According to r2SCAN meta-GGA, SrSiO3 in Pm-3m (at 15 GPa) has a wavenumber of the lowest-lying optical phonon at the Brillouin zone centre (negative if imaginary) of 284.0 cm-1, a mean high-frequency relative permittivity of 3.635, a directionally averaged long-wavelength refractive index of 1.907 and an optical anisotropy Δn (n_e − n_o) of 0.000. In the lab, SrSiO3 (monoclinic) at ambient pressure shows a refractive index of 1.637 (at 589 nm, larger of two listed indices). According to HSE06 hybrid DFT, GaAgTe4 in P2/m (at 1 GPa) has a wavenumber of the lowest-lying optical phonon at the Brillouin zone centre (negative if imaginary) of 46.05 cm-1. At the DFT (PBEsol) level, BaAu2Sn in R-3m shows a wavenumber of the lowest-lying optical phonon at the Brillouin zone centre (negative if imaginary) of 58.09 cm-1. According to GFN1-xTB (tight binding), SiGe9 in I-4m2 (+0.8% uniaxial strain along [110]) has a wavenumber of the lowest-lying optical phonon at the Brillouin zone centre (negative if imaginary) of 50.11 cm-1. According to PET-MAD-S 1.6 (machine-learned potential), InAl5P3Sb3 in P3m1 has a wavenumber of the lowest-lying optical phonon at the Brillouin zone centre (negative if imaginary) of 31.65 cm-1. According to r2SCAN meta-GGA, LiAg2Ga3O6 in C2/m has a wavenumber of the lowest-lying optical phonon at the Brillouin zone centre (negative if imaginary) of 86.35 cm-1, a mean high-frequency relative permittivity of 4.581 and a directionally averaged long-wavelength refractive index of 2.140. At the r2SCAN meta-GGA level, MgTaRh2 in Fm-3m shows a wavenumber of the lowest-lying optical phonon at the Brillouin zone centre (negative if imaginary) of 154.5 cm-1. At the r2SCAN meta-GGA level, Cu3Ni4Ge2 in P-3m1 shows a wavenumber of the lowest-lying optical phonon at the Brillouin zone centre (negative if imaginary) of 84.99 cm-1. At the vdW-DF2 level, FeRuRhGe in F-43m shows a wavenumber of the lowest-lying optical phonon at the Brillouin zone centre (negative if imaginary) of 148.5 cm-1. According to DFT-LDA, Ag2TeI6 in R-3 has a wavenumber of the lowest-lying optical phonon at the Brillouin zone centre (negative if imaginary) of 27.71 cm-1. According to DFT-LDA, RhGeO4 in Cmmm (+1% uniaxial strain along [010]) has a wavenumber of the lowest-lying optical phonon at the Brillouin zone centre (negative if imaginary) of 102.3 cm-1. At the MACE-MPA-0 (machine-learned potential) level, CuIn3P2Se2 in P-4m2 shows a wavenumber of the lowest-lying optical phonon at the Brillouin zone centre (negative if imaginary) of 48.08 cm-1. According to r2SCAN meta-GGA, Os2Se5 in C2/m has a wavenumber of the lowest-lying optical phonon at the Brillouin zone centre (negative if imaginary) of 38.03 cm-1. According to optB88-vdW, ordered NaBr0.5I0.5 in R-3m has a wavenumber of the lowest-lying optical phonon at the Brillouin zone centre (negative if imaginary) of 63.35 cm-1. At the DFT (PBEsol) level, ScInO in R-3m shows a wavenumber of the lowest-lying optical phonon at the Brillouin zone centre (negative if imaginary) of 45.94 cm-1. At the MACE-MPA-0 (machine-learned potential) level, Ba2CuNiGe6 in Amm2 (on the lattice of Ba2CuAgGe6) shows a wavenumber of the lowest-lying optical phonon at the Brillouin zone centre (negative if imaginary) of 60.76 cm-1. At the PET-OMAD-S (machine-learned potential) level, Al2NP in P3m1 shows a wavenumber of the lowest-lying optical phonon at the Brillouin zone centre (negative if imaginary) of 85.53 cm-1. According to SevenNet-0 (machine-learned potential), Sc3Zn2In in P4/mmm has a wavenumber of the lowest-lying optical phonon at the Brillouin zone centre (negative if imaginary) of 61.55 cm-1. At the DFT (PBEsol) level, Ga2Al2N3Sb in Amm2 shows a wavenumber of the lowest-lying optical phonon at the Brillouin zone centre (negative if imaginary) of 58.84 cm-1. At the PET-MAD-S 1.6 (machine-learned potential) level, ordered Ba0.25Ca0.75Ge2 in R32 (-4.5% uniaxial strain along [0001]) shows a wavenumber of the lowest-lying optical phonon at the Brillouin zone centre (negative if imaginary) of -56.69 cm-1. At the DFT (PBEsol) level, Co3MgC in Pm-3m (on the lattice of Co3ZnC) shows a wavenumber of the lowest-lying optical phonon at the Brillouin zone centre (negative if imaginary) of 170.9 cm-1. At the r2SCAN meta-GGA level, MoNi3 in Pmmm (on the lattice of MoPt3) shows a wavenumber of the lowest-lying optical phonon at the Brillouin zone centre (negative if imaginary) of -65.19 cm-1. According to r2SCAN meta-GGA, MgCd2ZnO4 in Pmm2 has a wavenumber of the lowest-lying optical phonon at the Brillouin zone centre (negative if imaginary) of 58.77 cm-1, an average κ_L at 300 K of 15.84 W m-1 K-1 and a mean κ_lat of the monoisotopic crystal at T = 300 K of 16.65 W m-1 K-1. At the DFT (PBEsol) level, Sc3Ni2Zn in P4/mmm shows a wavenumber of the lowest-lying optical phonon at the Brillouin zone centre (negative if imaginary) of 93.82 cm-1.